Calculated properties

We ran r2SCAN meta-GGA on SnP2N4 [Cmm2] and found that its heat capacity per unit mass at constant volume and 298 K is 0.436 J g⁻¹ K⁻¹.
When ErZn<sub>2</sub> [No. 74] is calculated with r2SCAN meta-GGA, the Drude plasma frequency is 4.4 eV, the RMS Fermi speed is 0.55 ×10⁶ m/s, the N(E<sub>F</sub>) for both spins is 0.47 per eV per atom, the Eliashberg coupling constant λ is 0.43, the electron–phonon transport coupling constant λ<sub>tr</sub> is 0.46 and the phonon energy ħω where cumulative λ<sub>tr</sub>(ω) reaches λ<sub>tr</sub>/2 is 11 meV.